Within MACE-MPA-0+D3(BJ) (machine-learned potential), PbMgBr₂I₂ in #25 (remark: doubtful: it relaxed to a cell whose proportions differ from the given one's by over 8%; without LO-TO splitting) is found to have a top optical phonon of 266 cm⁻¹.